Simulation summary

B3LYP-D4/C-PCM gives the second intermediate in the aqueous cleavage of the Si-O bond of Si(NHSiH3)2(OH)-OSiH3 (a cluster model of silicon oxynitride) by acid hydrolysis with H3O⁺ (3 further explicit waters, etchant at 1 mol/L, associative path; at this point: adduct) a Si-O distance (bond to the leaving group) of 1.646 Å. CCSD(T)//ωB97X-D3(BJ) predicts that the IrCl2 + Br⁻ channel of DEA to gaseous IrCl2Br (remark: not checked against measurements) has a thermochemical threshold energy at 0 K of -1.29 eV. r2SCAN+rVV10//rev-vdW-DF2 predicts that cod adsorbed on Si-terminated IrSi(011) (axes b < a < c) (cod: 1,5-cyclooctadiene) (remark: the same calculation in rev-vdW-DF2 missed its lab check) has an adsorption energy (negative if bound) of -2.36 eV and a formation energy (against CH4(g) and H2(g)) of 6.85 eV. r2SCAN+rVV10 gives a gain peak (mostly the umbrella of CH3 bonded to Si) in the infrared difference spectrum (after less before, reacting groups only, field normal to the surface, 20 cm-1 line width) of the step SiMe3Cl → SiMe3* + Cl* on p(2×2) asymmetric-dimer phase of bare Si(100) (computational cell 1.2 nm² in area) (remark: the product may have lower forms) a harmonic wavenumber of 1249 cm-1. r2SCAN predicts that a Si•(Si₂O) dangling bond near the SiO2/Si0.75Ge0.25(001) interface with the Si0.75Ge0.25 held to the Si in-plane lattice (0.7 Å into the Si0.75Ge0.25 from interface 2, total charge +1, reaction: among the atoms of Si-H + H on an anion, a step that breaks O-H and forms H-H) (remark: one path at one site in one model; a more direct path may be much lower; the H2 is bound to the site; the same calculation in HSE06 missed its lab check) has a forward barrier of 0.14 eV and a reverse barrier of 0.06 eV. RPA predicts that Cu(111) under a methylated silica monolayer that faces it with 2 methyl groups and 2 hydroxyl groups per Si8O12 cell (a stand-in for low-k material) (remark: not checked against measurements; an idealized interface; sensitive to the k-points) has a work of adhesion of 0.109 J/m². RPBE//rev-vdW-DF2 predicts that the H-transfer step from adsorbed (CH3)3CN to the Mo(110) surface, (CH3)3CN* → CH3C(CH2)(CH3)N* + H* (remark: not checked against measurements) has a reaction energy (each species adsorbed separately) of -0.01 eV. LAK on r2SCAN geometries predicts that ZnO (P63mc) with Ta on 2.78% of the Zn sites (1.2×10²¹ cm⁻³) (periodic array of neutral dopants, at the undoped r2SCAN lattice, site symmetry 3m, no spin-orbit coupling) (remark: not checked against measurements; its carriers are neither clearly free nor bound) has a calculated mean energy of the impurity band in the gap (above the valence band edge) of 1.37 eV, a calculated bottom of the impurity band in the gap (above the valence band edge) of 0.89 eV, a calculated top of the impurity band in the gap (above the valence band edge) of 1.49 eV, a filling of the impurity band in the gap of 100 %, a share on Ta of the impurity band in the gap of 3 % and a share on Ta's neighbors of the impurity band in the gap of 2 %.